Calculated properties

formula	case	theory	remark	isotropic hyperfine parameter a for In-115 [MHz]	principal hyperfine parameter A$_{ii}$ of ¹¹⁵In (smallest in magnitude) [MHz]	principal hyperfine parameter A$_{ii}$ of ¹¹⁵In (second largest in magnitude) [MHz]	¹¹⁵In hyperfine interaction along the principal axis of strongest coupling [MHz]
amorphous InGaZnO$_{4}$	In atom (neighbours O at 2.05, 2.05, 2.06, 2.18 and 2.34 Å; nearest metal Ga at 3.10 Å; 2.48 Å from the defect) at an O vacancy holding one H (charge 0; as H on metal; the missing O was bonded to 2 In and 1 Ga; nearest metals Ga at 2.1 Å, Ga at 2.3 Å, In at 2.5 Å, In at 2.7 Å and In at 3.4 Å)	HSE06 on r²SCAN geometries	not checked against measurements; a learned potential made the glass; it may ionize in a larger cell; this method's Ga and In couplings were 30 to 70% too small in two measured radicals; the isotropic part lacks core polarization; this form is never the stable one in HSE06	106	103	103	112
amorphous In-Ga-Zn-O (In:Ga:Zn = 1:1:2)	In atom (neighbours O at 2.03, 2.05, 2.06, 2.17 and 2.37 Å; nearest metal Zn at 3.23 Å; 3.92 Å from the defect) at an O vacancy (charge +1; the missing O was bonded to 1 In, 1 Ga and 2 Zn; nearest metals Zn at 2.2 Å, Ga at 2.3 Å, In at 2.5 Å, Zn at 2.7 Å and Zn at 2.9 Å)	r2SCAN	not checked against measurements; a learned potential made the glass; this method's Ga and In couplings were 30 to 70% too small in two measured radicals; the isotropic part lacks core polarization; this form is never the stable one in HSE06	73.5	72.4	72.9	75.0